When Fe₅Mn (space group No. 164) (+1.5% biaxial strain in the (0001) plane) is calculated with LDA, the mean density of states in a window of roughly ±0.2 eV centred on EF is 1.248 states/eV per atom, the spin polarisation of the electronic states near the Fermi level is 48.41 % and the largest on-site spin moment is 2.069 Bohr magnetons.